Computed values

| compound | space group | system | theory | remark | substitution energy [eV] |
|---|---|---|---|---|---|
| Y2CuGa | P4/mmm | Hg substituting for Ga, 1 in 8 | AM05 | doubtful: it includes the strain energy of another functional's geometry | -0.37 |
| La2Rh4ZnGa3 | P-4m2 | Li substituting for Zn, 1 in 4 | r2SCAN+rVV10 | - | 0.45 |
| Tl3Cu3Ta2S8 | P1 | Se substituting for S (site 1 of 4), 1 in 16 | SevenNet-0 (machine-learned potential) | - | 0.21 |
| Tl3TaS4 | I-43m | Pb substituting for Tl, 1 in 12 | HSE06 | doubtful: it includes the strain energy of another functional's geometry | 1.54 |
| Mn2InTaO6 | R3 | N substituting for O (site 1 of 2), 1 in 24 | r²SCAN | - | 3.47 |
| magnesium orthovanadate | Cmce | W substituting for Mg (site 1 of 2), 1 in 6 | HSE06 | - | 3.95 |
| TiSi2C3 | P3m1 | Hf substituting for Ti, 1 in 9 | GGA-PBEsol | - | 0.37 |
| MnAl6 | Cmcm | Li substituting for Mn, 1 in 4 | PET-OMat-S (machine-learned potential) | - | 1.60 |
| Rb2TaSCl5 | I4mm | N substituting for S, 1 in 4 | GGA-PBEsol | - | 2.96 |
| In6Ga2As5Sb3 | Pm | Ge substituting for Sb (next to 1 Ga and 3 In), 1 in 6 | SG4 | doubtful: it includes the strain energy of another functional's geometry | 0.47 |
| RuRhCoAl3 | P3m1 | Si substituting for Al (next to 6 Al, 3 Co, 2 Rh and 3 Ru), 1 in 18 | r²SCAN | - | 0.08 |
| Nb3Au2 | I4/mmm | Sb substituting for Au, 1 in 10 | vdW-DF-cx | doubtful: it includes the strain energy of another functional's geometry | 0.50 |